Computed values

Formula & Space group & System & Theory & Theoretical band gap Eg [eV] \\
\hline
(110) TaW2Mo8 surface & #12 & 12.4 Å thin film & r2SCAN+SOC & 0.0 \\
HfTiS4 & #12 & free-standing 2D crystal, 1-layer & rVV10 & 0.5 \\